1. clean (110) facet of W, reaction SiH3(NSi2H6) → SiH3(NSi2H6)* (between the inhibitors) at a full inhibitor layer of aniline (bound by aniline → C6H6N* + ½ H2; 2.7 per nm²), 1.48 nm² supercell, gas pressure 10 Pa: transition-state theory on r2SCAN+rVV10 (remark: not checked against measurements; from a constrained structure, not a true saddle; the inhibitors move aside, over an unknown barrier; the top may be a constrained point on the way into the layer; with estimated vibrations) log10(A / s⁻¹) for the reaction from the adsorbed state at 250 °C 12.1, log10 of the forward rate constant from the adsorbed state (s⁻¹) at 250 °C 8.8
2. amorphous MoO3 with 4.1 OH per nm² (a model of molybdenum's native oxide), carrying the product of Ru(cymene)(chd) → Ru(cymene)* + chd, reaction Ru(cymene)* + H2 → RuH(cymene)* + H* (with that H on an atom that held the fragment), 1.46 nm² supercell, gas pressure 10 Pa: transition-state theory on optB88-vdW//r2SCAN+rVV10 (remark: not checked against measurements; a lower path may exist; from a constrained structure, not a true saddle; includes a rearrangement of the surface; one patch of a glass that a learned potential made; the precursor's own reaction is doubtful; with estimated vibrations) Arrhenius activation energy referenced to the adsorbed state at 250 °C 0.28 eV, log10 of the forward rate constant from the adsorbed state (s⁻¹) at 250 °C 11.5, log₁₀ of the forward reaction rate per surface site (s⁻¹) at 250 °C, back reaction ignored 2.4
3. clean (0001) facet of Ru, reaction Ru(EtCp)2 → C14H17Ru* + H* (by C-H scission; Ru(EtCp)2 = bis(ethylcyclopentadienyl)ruthenium) at a full inhibitor layer of benzenethiol (bound by PhSH → C6H5S* + ½ H2; 1.9 per nm²), slab cell with a surface area of 1.57 nm²: r2SCAN+rVV10 (remark: the inhibitors move aside, over an unknown barrier) QTAIM charge of the reacting Ru atom at the transition state 0.10 e, QTAIM charge of the reacting C atom at the transition state -0.25 e, QTAIM charge of the reacting H atom at the transition state -0.04 e
4. a-HfO₂ with an OH site density of 6.7 sites/nm², HfCl4 adsorbed on a full inhibitor layer of methanethiol (bound by MeSH + OH* → CH3S* + H2O; 3.3 per nm²), slab cell with a surface area of 1.19 nm²: r2SCAN+rVV10 (remark: one patch of a glass that a learned potential made) shortest distance from the molecule's Cl to the surface's H 2.27 Å, shortest distance from the molecule's Hf to the surface's O 2.50 Å, shortest distance from the molecule's Hf to an inhibitor's S 2.62 Å, precursor Hf height above the top non-hydrogen atom of the undisturbed layer -0.2 Å, net Bader charge of the adsorbed molecule -0.17 e
5. bare Mo(110), Mo(CO)6 adsorbed on a full inhibitor layer of acetic acid (bound by AcOH → C2H3O* + O* + ½ H2; 3.9 per nm²), 1.54 nm² cell: rev-vdW-DF2//r2SCAN+rVV10 (remark: not checked against measurements) adsorption energy for molecular (undissociated) adsorption, negative if favorable -0.45 eV
6. dried amorphous SiO₂ surface exposing strained Si sites (free OH density 1.4 nm⁻²), reaction O-H* + Hf(MeCp)2Me(OMe) → O-Hf(MeCp)2Me* + MeOH (Hf(MeCp)2Me(OMe) = methoxo(methyl)bis(methylcyclopentadienyl)hafnium), 1.45 nm² supercell, gas pressure 10 Pa: transition-state theory on r2SCAN+rVV10 (remark: this method missed its lab check on sticking probabilities; one patch of a glass that a learned potential made; the slab has a lower form; with estimated vibrations) log10 of the net rate per site in s⁻¹ at 150 °C, ignoring competing reactions -4.2, log10 of the net rate per site in s⁻¹ at 250 °C, ignoring competing reactions -0.9, log10 of the net rate per site in s⁻¹ at 350 °C, ignoring competing reactions -0.4, log10 of the net rate per site in s⁻¹ at 450 °C, ignoring competing reactions -1.0
7. clean TiN(100) surface, MoCl5 adsorbed on a full inhibitor layer of CF3C2H4SH (bound by CF3C2H4SH → C3H4SF3* + ½ H2; 5.6 per nm²), less one molecule per cell,, 1.78 nm² supercell, gas pressure 10 Pa: transition-state theory on r2SCAN+rVV10 (remark: not checked against measurements; its electronic state is in doubt; with estimated vibrations) log10 θ_eq of the intact molecule at 400 °C, neglecting reactions -9.4
8. amorphous Si₃N₄ with 4.3×10¹⁴ cm⁻² NH₂ and 4.3×10¹⁴ cm⁻² NH, reaction N-H* + Mn(iPr-amd)2 → N-Mn(iPr-amd)* + HiPr-amd (Mn(iPr-amd)2 = bis(N,N'-diisopropylacetamidinato)manganese), slab cell with a surface area of 2.33 nm²: rev-vdW-DF2//r2SCAN+rVV10 (remark: r2SCAN+rVV10 missed its lab check on barriers; a higher saddle may lie on the way; its edge-sharing tetrahedra may be unusually reactive; one patch of a glass that a learned potential made; the adsorbed molecule has a nearly broken bond; the slab has a lower form) barrier height measured from the adsorbed state 0.13 eV
9. bare CoSi₂(111) slab with a Si-Co-Si top trilayer, HfCl4 adsorbed on a full inhibitor layer of (dimethylamino)trimethylsilane (bound by SiMe3(NMe2) → SiC5H14N* + H*; 2.7 per nm²), 1.10 nm² supercell, gas pressure 10 Pa: transition-state theory on rev-vdW-DF2//r2SCAN+rVV10 (remark: not checked against measurements; with estimated vibrations) log10 θ_eq of the intact molecule at 250 °C, neglecting reactions -10.4
10. Si(110), with one H on each top Si atom, reaction MoOCl4 → MoOCl3* + Cl* (opening one of the surface's Si-Si bonds), 1.25 nm² cell: r2SCAN+rVV10 (remark: not checked against measurements; a structure isn't fully relaxed; the path runs on past a lower product) reaction energy from the separated reactants to the adsorbed products 0.44 eV
11. bare Mo(110) versus 4H-SiC(0001), with one OH on each top Si atom, initial uptake of bis(ethylbenzene)molybdenum with no inhibitor, partial pressure of the precursor: 10 Pa: transition-state theory on rev-vdW-DF2//r2SCAN+rVV10 (no better than guessing on published processes) (remark: this method missed its lab check on sticking probabilities; first steps on ideal surfaces, not a film's selectivity; this approach missed its lab check on selectivity; uptake on Mo(110) may be too high; uptake on hydroxylated SiC is rough) log10 of the uptake rate on Mo(110) over that on hydroxylated SiC at 150 °C 24.8, log10 of the uptake rate on Mo(110) over that on hydroxylated SiC at 250 °C 21.0, log10 of the uptake rate on Mo(110) over that on hydroxylated SiC at 350 °C 18.4
12. Co native oxide surface model: wurtzite CoO(0001), 5.7 OH/nm², all bridging, reaction O-[C6H11]* + MoCl5 → O-MoCl4* + [C6H11]Cl* at a full inhibitor layer of 3-hexyne (bound by hexyne + H* → C6H11*; 2.8 per nm²), 1.40 nm² supercell, gas pressure 10 Pa: transition-state theory on optB88-vdW//r2SCAN+rVV10 (remark: not checked against measurements; a higher saddle may lie on the way; an unconfirmed saddle; other bonds change too; the adsorbed precursor is ionized, so this holds only at about one per cell; this method nearly closes the oxide's gap; with estimated vibrations) log10 of the forward rate constant from the adsorbed state (s⁻¹) at 400 °C -7.9
13. hexagonal La₂O₃(0001) surface with a hydroxyl density of 10.0 OH/nm², reaction O-H* + Hf(NMe2)4 → O-Hf(NMe2)3* + HNMe2 (Hf(NMe2)4 = tetrakis(dimethylamido)hafnium) at a full inhibitor layer of aniline (bound by aniline + OH* → C6H6N* + H2O; 3.3 per nm²), 1.20 nm² supercell, gas pressure 10 Pa: transition-state theory on HSE06-D3(BJ)//r2SCAN+rVV10 (remark: not checked against measurements; a higher saddle may lie on the way; a product has no bond to the surface, and might desorb; a surface atom is drawn up, over an unknown barrier; an unconfirmed saddle; the separated products may be too high; the slab has a lower form; the surface has many forms, and lower ones may exist; with estimated vibrations) log10 of the net rate per site in s⁻¹ at 150 °C, ignoring competing reactions -24.8, log10 of the net rate per site in s⁻¹ at 250 °C, ignoring competing reactions -21.3, log10 of the net rate per site in s⁻¹ at 350 °C, ignoring competing reactions -19.1
14. hydroxylated monoclinic ZrO2(-111), with 4.5 bridging OH per nm², carrying the product of O-H* + RuCpEt(CO)2 → O-RuEt(CO)2* + CpH, H2 adsorbed, 1.33 nm² supercell, gas pressure 10 Pa: transition-state theory on rev-vdW-DF2//r2SCAN+rVV10 (remark: not checked against measurements; the reference surface relaxed to a lower form) log10 θ_eq of the intact molecule at 250 °C, neglecting reactions -7.5
15. clean (111) facet of Cu, reaction AlCl3 → AlCl2* + Cl* at a full inhibitor layer of aniline (bound by aniline → C6H6N* + ½ H2; 5.4 per nm²), less one molecule per cell,, slab cell with a surface area of 1.48 nm²: optB88-vdW//r2SCAN+rVV10 (remark: not checked against measurements) reaction energy from the separated reactants to the adsorbed products -0.28 eV
16. amorphous Al2O3 with 7.2 OH per nm², reaction [C6H5O3P]H* + MoCl5 → [C6H5O3P]MoCl4* + HCl at a full inhibitor layer of phenylphosphonic acid (bound by PhPO3H2 + OH* → PC6H6O3* + H2O; 3.6 per nm²), less one molecule per cell,, 1.11 nm² cell: rev-vdW-DF2//r2SCAN+rVV10 (remark: not checked against measurements; an unconfirmed saddle; one patch of a glass that a learned potential made; the reference layer relaxed to a lower form; the slab has a lower form) E_TS relative to the separated reactants 1.05 eV, barrier height measured from the adsorbed state 1.91 eV